Simulation summary

Task: estimate the detailed balance with unit sticking on rev-vdW-DF2 result for SiH<sub>4</sub> adsorbate on IrSi(011) with Si termination, indexed with axes b < a < c (remark: this method missed its lab check on binding energies; some starts fell apart, so it may be short-lived).
Answer: log₁₀ of the desorption rate coefficient in s⁻¹ at 200 °C 11.6, log₁₀ of the desorption rate coefficient in s⁻¹ at 300 °C 11.9 and log₁₀ of the desorption rate coefficient in s⁻¹ at 400 °C 12.0

Task: estimate the r2SCAN+rVV10 result for one NH3 molecule in a-SiO<sub>2</sub> with a low mass density (transition state with closest guest–host pair H···O at 2.21 Å, in one cell's bottleneck, bounded by a ring of 8 Si plus 8 O and centred 2.74 Å from the nearest atom of the glass without the guest) (remark: the glass is a bond-switching model; the top is approximate, as no saddle converged).
Answer: net Bader charge on the molecule 0.01 e, length of the molecule's longest bond 1.017 angstrom, maximum displacement d<sub>max</sub> of any glass atom 0.17 angstrom and host strain energy 0.07 eV

Task: estimate the HSE06-D3(BJ)//r2SCAN+rVV10 result for the etch reaction LaF3(s) + TMEDA(g) → LaF3(TMEDA)(g) (TMEDA = tetramethylethylenediamine) of bulk LaF3 [P-3c1] (remark: only r2SCAN+rVV10 has a lab check's verdict).
Answer: total reaction energy per atom removed 2.64 eV

Task: estimate the r2SCAN+rVV10 result for the reaction [S]* + Ru(EtCp)2 → EtCp* + [S]Ru(EtCp) (Ru(EtCp)2 = bis(ethylcyclopentadienyl)ruthenium) at a full inhibitor layer of benzenethiol (bound by PhSH → C6H5* + S* + ½ H2; 1.9 per nm²) on bare (0001) face of ruthenium (cell footprint 1.57 nm²) (remark: not checked against measurements; the separated products may be too high).
Answer: overall reaction energy, separated reactants to separated products 4.82 eV

Task: estimate the rev-vdW-DF2 result for the formation of CH<sub>2</sub>CCHCCH<sub>2</sub>* and H* from adsorbed CH<sub>3</sub>CCHCCH<sub>2</sub> on (010)-oriented ScSi with Sc/Si surface termination (Miller indices for c < a < b).
Answer: breaking C-H bond distance at the TS 1.82 angstrom, magnitude of the imaginary vibrational wavenumber at the saddle point, slab kept rigid 790 cm⁻¹, transition-state net Bader charge of the adsorbate -2.50 e and zero-point energy correction to the forward activation energy -0.15 eV

Q: What does HSE06-D3//r2SCAN+rVV10 give for HF adsorbed on hydroxylated anatase TiO2(001), with 4.7 terminal OH per nm² (coverage 0.78 per nm², reacted: split into F (on Ti) and H (on O), 1 F-H bond opened) (remark: not checked against measurements; the real surface's reconstruction is left out; other products may be lower)?
A: The reactive adsorption energy from the gas (negative if exothermic) is -0.84 eV.

Task: estimate the scalar-relativistic MP2 result for an isolated pair of neutral K and Hf atoms (lowest electronic state found, head-on collision, by centre-of-mass energy) (remark: not checked against measurements; lacks spin-orbit coupling, which matters here).
Answer: minimum approach distance at an energy of 1 eV 2.591 angstrom, minimum approach distance at an energy of 3 eV 2.102 angstrom, minimum approach distance at an energy of 10 eV 1.703 angstrom, minimum approach distance at an energy of 30 eV 1.399 angstrom and minimum approach distance at an energy of 100 eV 1.082 angstrom

Task: estimate the PBEsol ΔSCF on r2SCAN+rVV10 geometries result for a Si atom (in C3H9OSi; bonded to O and 2 C, and to O of the surface) of reacted SiMe3(OMe) (split into C3H9OSi (on Al and O) and CH3 (on Al)) on bare α-Al<sub>2</sub>O<sub>3</sub> (0001) substrate (θ = 0.73 nm⁻²) (remark: not checked against measurements; other products may be lower).
Answer: core-level Si 2p3/2 binding-energy shift (relative to Si bonded to O and 3 C in gaseous SiMe3(OMe)) 0.83 eV

Task: estimate the ωB97X-D3(BJ) result for the product-side complex on the gas-phase ligand-exchange pathway from MoO<sub>2</sub>I<sub>2</sub> + AlH<sub>3</sub> to MoH(O)<sub>2</sub>I + AlH<sub>2</sub>I (S = 0).
Answer: d(Mo–I) for the bond broken by the reaction 2.72 angstrom, Mayer bond order of the Mo–I bond broken in the reaction 0.88, d(Al–H) for the bond broken by the reaction 4.01 angstrom, Mayer bond order of the Al–H bond broken in the reaction 0.00, molybdenum–hydrogen distance for the bond that the reaction forms 1.68 angstrom and Mo–H Mayer BO (bond made in the reaction) 0.90

Q: What does r2SCAN give for copper on the Ru sublattice at the Σ3 (112)[1-10] symmetric tilt grain boundary in RuAl with the CsCl structure (4.59 at/nm² of solute) (remark: the solute changed the boundary's structure)?
A: The nearest-neighbour Cu–Al spacing (minimum) is 2.56 angstrom, the nearest-neighbour Cu–Ru spacing (minimum) is 2.60 angstrom, the Bader charge q<sub>B</sub> of the Cu impurity is -0.51 e and the increase in normal expansion over the pure, solute-free grain boundary is -0.05 angstrom.

Q: What does PBE0-D3(BJ)/SMD//B3LYP-D4 give for the aqueous cleavage of the Sb-O bond of Sb(OH)2-OSb(OH)2 (a cluster model of the native oxide of a III-V compound of Sb) by H3PO4 (microsolvated by 3 extra waters, 1 mol/L etchant, associative route) (remark: this method missed its lab check)?
A: The Δ‡G at 25 °C (greatest increase from the reactants or any preceding local minimum) is 11.4 kJ/mol and the log10 of the pseudo-first-order Eyring rate constant per bond in s⁻¹ at 25 °C and 1 mol/L etchant is 10.8.

Task: estimate the r2SCAN molecular dynamics result for one impact of a neutral 15 eV He atom on uncovered W(100) substrate (0° off-normal, 0 K slab, initial line of flight 1.36 Å from W in the top layer and 1.23 Å from W at z = 1.5 Å, depth z positive into the slab from the outermost host atom) (remark: one trajectory, not a mean).
Answer: slab KE at t = 16.3 fs 0.12 eV, slab KE at t = 17.7 fs 0.25 eV, slab KE at t = 27.6 fs 1.11 eV, slab KE at t = 36.8 fs 1.24 eV, slab KE at t = 42.1 fs 1.07 eV and slab KE at t = 49.8 fs 0.78 eV

Task: estimate the r2SCAN result for cerium-doped β-Ga<sub>2</sub>O<sub>3</sub> (C2/m) at a doping level of 9.5×10²⁰ cm⁻³ (2.5% of the gallium sites) (neutral dopants periodically arranged on sites with 6-fold oxygen coordination, undoped lattice constants from r2SCAN, SOC omitted) (remark: not checked against measurements; dopant states pin the Fermi level, so the carrier count is an estimate).
Answer: band velocity relative to the undoped band's (corrected for the array's band folding, conduction band, at the level that 0.5 electrons per dopant would reach) 0.98, spectral weight kept by the unfolded band (conduction band, at the level that 0.5 electrons per dopant would reach) 90 %, share of the band on Ce (conduction band, at the level that 0.5 electrons per dopant would reach) 3.2 % and share of the band on the replaced atom before doping (conduction band, at the level that 0.5 electrons per dopant would reach) 1.3 %

Q: What does r2SCAN-D4//ωB97X-D3(BJ) give for the gas-phase dissociative ionization e⁻ + AlMe(NEt2) → Al(NEt2) + CH3⁺ + 2 e⁻ (remark: not checked against measurements)?
A: The 0 K thermochemical limit for the reaction is 11.91 eV.

Q: What does HSE06-D3(BJ) on r2SCAN+rVV10 geometries give for 5L WS<sub>2</sub> (AbA/BaB/AbA/BaB/AbA stacking) (stacking written from the bottom layer up, anion sites capitalized) (remark: not checked against measurements)?
A: The dipole potential step (upper vacuum relative to lower vacuum) is 0.0 mV and the out-of-plane polarization P_2D (positive upward) is 0.000 pC/m.

Q: What does r2SCAN ΔSCF give for a Ga atom (with a share of the trapped electrons; neighbours O at 1.84, 1.84 and 1.94 Å; nearest metal Ga at 2.60 Å; 2.92 Å from the defect) at an O vacancy holding one H (charge -1; as H on metal; the missing O was bonded to 1 In, 1 Ga and 1 Zn; nearest metals Zn at 2.0 Å, In at 2.1 Å, Ga at 2.2 Å, Ga at 2.6 Å and Ga at 2.9 Å) in glassy InGaZnO<sub>4</sub> (remark: not checked against measurements; a learned potential made the glass; it may ionize in a larger cell; metals trap two of the electrons, and in HSE06 such forms are almost never as stable as charge +1; without the cell's charged background, about 0.2 eV higher per unit of positive charge)?
A: The core-electron binding energy shift ΔCEBE of Ga 2p from the Ga mean in the defect-free film is -0.68 eV.

Q: What does RPBE ΔSCF on r2SCAN+rVV10 geometries give for a Ta atom (bonded to 5 Cl, and to O of the surface) of intact adsorbed TaCl5 on Mo(110), with half a layer of O in threefold hollows (2×1) (coverage 0.89 per nm²) (remark: not checked against measurements; at best metastable, as a reacted form is lower; less sure for a transition metal in a compound)?
A: The tantalum 4f7/2 core-electron binding energy shift (ΔCEBE) from Ta bonded to 5 Cl in gaseous TaCl<sub>5</sub>, after addition of the work function of the surface without adsorbate is -3.39 eV.

Q: What does r2SCAN+rVV10 give for a hexagonal wurtzite Al<sub>0.75</sub>Y<sub>0.25</sub>N(0001) slab between the N-terminated (111) surfaces of two NbN electrodes shorted together (single-domain film of 8 cation layers, zigzag-chain ordering of the minority cation, abrupt interfaces, rocksalt NbN coherently strained to the film) (remark: the same calculation in HSE06 missed its lab check; the electrode is strained by up to 7.4%; an electrode reconstructed)?
A: The φ<sub>Bn</sub> at the interface where P points from the electrode into the film is 2.18 eV, the φ<sub>Bn</sub> at the interface where P points from the film into the electrode is 1.90 eV, the hole barrier Φ<sub>h</sub> at the interface with negative bound polarization charge is 1.15 eV and the Φ<sub>p</sub> (P pointing toward the interface) is 1.43 eV.

Task: estimate the r2SCAN result for the asymmetric 81° grain boundary (4 -1 -3)/(2 -1 -15) in D023 Al3Zr (remark: not checked against measurements).
Answer: grain boundary energy per unit area 1.24 J m-2

Task: estimate the rev-vdW-DF2//r2SCAN+rVV10 result for hydroxylated monoclinic HfO<sub>2</sub>(-111) (2.3 terminal + 2.3 bridging OH nm⁻²) after adsorbing 4.6 HF nm⁻² (simulation cell with a 1.31 nm² cross-section parallel to the surface) (remark: a rebuilt layer, which a real surface needn't reach).
Answer: shift of the vacuum level from the unmodified surface, relative to the potential deep in the slab -0.49 eV

Task: estimate the RPBE on rescaled rev-vdW-DF2 geometries result for B substituting for one Ta atom at a depth of 1.2 Å in Si-terminated TaSi<sub>2</sub>(10-12) (B displaced from the lattice site after relaxation) (remark: the same calculation in rev-vdW-DF2 missed its lab check on pure metals; metastable, as the impurity lies over 1 eV lower away from the site).
Answer: substitutional impurity formation energy (μ_B set by gaseous BH<sub>3</sub> minus 3/2 H<sub>2</sub>, μ_Ta by bulk solid Ta) 2.58 eV

Task: estimate the HSE06+rVV10 on r2SCAN+rVV10 geometries result for single Rh atom on suspended 1H-MoS<sub>2</sub> monolayer with a nearest opposite-face pair of S vacancies at 2% biaxial tension (remark: the same calculation in r2SCAN+rVV10 missed its lab check).
Answer: E<sub>b</sub> at the lowest-energy site, relative to the free atom (positive = bound) 4.61 eV, transition-state energy relative to the isolated atom, for passage through the sheet -3.30 eV, energy change from an adatom on the pristine sheet to the most stable site -1.86 eV and energy change from an adatom on the pristine sheet to the transition state for crossing the sheet -0.55 eV

Q: What does r2SCAN+rVV10//rev-vdW-DF2 give for CH<sub>3</sub>N(C)CH<sub>2</sub>C* dissociation into CH<sub>3</sub>NC* and CH<sub>2</sub>C* on the Al/Co-terminated CoAl(110) surface (remark: the same calculation in rev-vdW-DF2 missed its lab check; the energy of spin polarization is rev-vdW-DF2's; the slab's lower magnetic state isn't used)?
A: The reaction barrier measured from the adsorbed reactant is 1.17 eV.

Q: What does ωB97M-V//ωB97X-D3(BJ) give for the gas-phase ligand exchange Si(CH3)3(N(CH3)2) + Al(CH3)3 → Si(CH3)4 + Al(N(CH3)2)(CH3)2 (remark: not checked against measurements)?
A: The Δ<sub>r</sub>H(298 K) is -41.1 kJ/mol, the Gibbs free energy of reaction at 100 °C and 1 bar is -30.6 kJ/mol, the Gibbs free energy of reaction at 200 °C and 1 bar is -28.6 kJ/mol, the Gibbs free energy of reaction at 300 °C and 1 bar is -26.6 kJ/mol and the Gibbs free energy of reaction at 400 °C and 1 bar is -24.8 kJ/mol.

Q: What does r2SCAN-D4/SMD//B3LYP-D4 with no outer waters give for the aqueous conversion of [HfF3(OH)(H2O)2] (octahedral, singlet) to [HfF3(OH)(H2O)4] (dodecahedral, singlet) (reaction balanced with liquid water) (remark: not checked against measurements)?
A: The standard Gibbs energy change at 25 °C is 32.4 kJ/mol.

Q: What does HSE06 give for the nitrogen-vacancy (NV) center (VC–NC) in C [Fd-3m, #227] (ground-state structure at each charge state q)?
A: The P<sub>min</sub> (q = 0), lowest principal value of the elastic dipole tensor P<sub>ij</sub> (P > 0 for expansion) is -8.0 eV, the second-largest principal component of the elastic dipole tensor for charge state 0 (positive if the defect expands the lattice) is 0.1 eV and the largest eigenvalue of the defect force-dipole tensor at charge 0 (positive when the defect expands the lattice) is 8.9 eV.

Task: estimate the LDA result for o-Hf<sub>0.5</sub>Zr<sub>0.5</sub>O<sub>2</sub> (Pca2₁, polar) with 4.69% of O sites vacant and uncompensated (zero stress, single Hf<sub>16</sub>Zr<sub>16</sub>O<sub>61</sub> SQS, single domain, axis 1 ∥ long axis, axis 3 ∥ P (fluorite reference)) (remark: not checked against measurements).
Answer: elastic stiffness C<sub>11</sub> 398 GPa, elastic stiffness C<sub>22</sub> 378 GPa, elastic stiffness C<sub>33</sub> 319 GPa, elastic stiffness C<sub>23</sub> 124 GPa, elastic stiffness C<sub>13</sub> 126 GPa and elastic stiffness C<sub>12</sub> 170 GPa

Q: What does rev-vdW-DF2 give for HCl* on CO-precovered Ir(111), 5.8 CO nm⁻² (1.03 nm² of surface per periodic cell)?
A: The net Bader charge of the adsorbate is 0.03 e, the change in work function due to adsorption is -0.27 eV and the harmonic ν<sub>max</sub> of the adsorbate is 2784 cm⁻¹.

Task: estimate the LAK on r2SCAN geometries result for an O atom (bonded to 3 In and 1 Zn at 2.15 to 2.24 Å) in amorphous In-Zn oxide (In:Zn = 5:1) (defect-free, quenched sample 1) (remark: such values missed their lab check; a learned potential made the glass).
Answer: ¹⁷O QCC (C_Q) 1.88 MHz

Task: estimate the PBE0-D3(BJ) result for the gas-phase reaction Mg(NMe2)2 → MgH(NMe2) + MeN=CH2 (remark: not checked against measurements; the saddle lies below the separated products).
Answer: H<sub>TS</sub> − H<sub>reactants</sub> at 298 K, single step 117.6 kJ/mol and entropy of activation at 298 K and 1 bar (one step) 7 J/(mol K)

Q: What does harmonic transition-state theory on RPBE//rev-vdW-DF2 give for the reaction BC* → B* + C* on Si-terminated MnP-type RhSi(011) (axes b < a < c) (remark: only an estimate, as no saddle converged)?
A: The log10 of the forward rate constant in s⁻¹ at 200 °C is -6.0, the log10 of the forward rate constant in s⁻¹ at 300 °C is -2.7, the log10 of the forward rate constant in s⁻¹ at 400 °C is -0.3 and the log10 of the reverse rate constant in s⁻¹ at 300 °C, per site at unit coverages is 6.3.

Task: estimate the CCSD(T)//PBE0-D3(BJ) result for the gas-phase reaction ZrEt3 → ZrEt2 + Et (remark: not checked against measurements; a ground state's spin is unsure).
Answer: bond dissociation enthalpy (BDE) at 298 K 273.5 kJ/mol